Simulation summary

An ordered monolayer of the amine C6H7N (R-NH2 → RNH2*, R = phenyl) on bare α-Al2O3(0001) (5.11 molecules per nm², 2 per cell) was studied in rev-vdW-DF2 (remark: not checked against measurements), where its grafting energy per molecule from the vapour onto the ungrafted surface (favourable when negative) equals -1.42 eV and its area-normalised energy of reaction between the uncoated substrate and the vapour (negative when exothermic) equals -7.3 eV/nm².
Within optB88-vdW on rev-vdW-DF2 geometries, an ordered monolayer of the thiol C6H5F9S (R-SH → RS* + ½ H2, R = 1H,1H,2H,2H-perfluorohexyl) on bare W(110) surface (areal density 2.83 nm⁻², 1-molecule supercell) (remark: not checked against measurements) is found to have a grafting energy per molecule from the vapour onto the ungrafted surface (favourable when negative) of -2.97 eV.
Within r2SCAN+rVV10 on rev-vdW-DF2 geometries, an ordered monolayer of the carboxylic acid C19H38O2 (R-COOH → RCOO* + ½ H2, R = octadecyl) on bare Cu(111) (4.55 molecules per nm², 1 per cell) (remark: not checked against measurements) is found to have a grafting energy per molecule from the vapour onto the ungrafted surface (favourable when negative) of -2.30 eV and a Φ_bare of 4.94 eV.
An ordered monolayer of the amine C18H39N (R-NH2 → RNH2*, R = octadecyl) on bare TiN(100) (3.2 molecules per nm², 2 per cell) was studied in rev-vdW-DF2 (remark: not checked against measurements), where its grafting energy per molecule from the vapour onto the ungrafted surface (favourable when negative) equals -2.35 eV, its area-normalised energy of reaction between the uncoated substrate and the vapour (negative when exothermic) equals -7.5 eV/nm² and its Φ_bare equals 3.19 eV.
An ordered monolayer of the thiol C11H22S (R-SH → RS* + ½ H2, R = undec-10-enyl) on bare Mo(110) surface (areal density 4.09 nm⁻², 2-molecule supercell) was studied in rev-vdW-DF2 (remark: not checked against measurements), where its grafting energy per molecule from the vapour onto the ungrafted surface (favourable when negative) equals -3.33 eV, its area-normalised energy of reaction between the uncoated substrate and the vapour (negative when exothermic) equals -13.6 eV/nm² and its Φ_bare equals 4.83 eV.
Within BEEF-vdW on rev-vdW-DF2 geometries, an ordered monolayer of the carboxylic acid C12H24O3 (R-COOH → RCOO* + ½ H2, R = 11-hydroxyundecyl) on bare Ru(0001) surface (areal density 3.97 nm⁻², 1-molecule supercell) (remark: not checked against measurements) is found to have a grafting energy per molecule from the vapour onto the ungrafted surface (favourable when negative) of -1.66 eV and a Φ_bare of 5.23 eV.
An ordered monolayer of the carboxylic acid C3H6O2 (R-COOH → RCOO* + H*, R = ethyl, H* on a surface anion) on unmodified HfO₂(1̄11) in the monoclinic phase (areal density 2.29 nm⁻², 1-molecule supercell) was studied in BEEF-vdW on rev-vdW-DF2 geometries (remark: not checked against measurements), where its grafting energy per molecule from the vapour onto the ungrafted surface (favourable when negative) equals -2.25 eV.
Within optB88-vdW on rev-vdW-DF2 geometries, an ordered monolayer of the phosphonic acid C2H7O3P (R-PO(OH)2 → RPO3H* + H*, R = ethyl, H* on a surface anion) on bare anatase TiO2(101) (2.58 molecules per nm², 1 per cell) (remark: not checked against measurements) is found to have a grafting energy per molecule from the vapour onto the ungrafted surface (favourable when negative) of -2.52 eV.
Within rev-vdW-DF2, an ordered monolayer of the aminosilane C14H16F17NSi (O-H* + R-SiMe2(NMe2) → O-SiMe2R* + HNMe2, R = 1H,1H,2H,2H-perfluorodecyl) on α-quartz SiO2(0001) with 9.7 geminal silanols per nm² (3.25 molecules per nm², 2 per cell) (remark: not checked against measurements) is found to have a grafting energy per molecule from the vapour onto the ungrafted surface (favourable when negative) of -0.11 eV and an area-normalised energy of reaction between the uncoated substrate and the vapour (negative when exothermic) of -0.4 eV/nm².